{"compound": "delafossite CuInO2", "space_group": "R-3m", "method": "LDA", "calculated direct gap E_g,dir [eV]": 0.679}
{"compound": "ScTaO4", "space_group": "Cmc21", "system": "at 5 GPa", "method": "PBEsol", "longest center-to-vertex distance in the O coordination polyhedron [Å]": 2.170, "volume strain ε_V [%]": -4.640}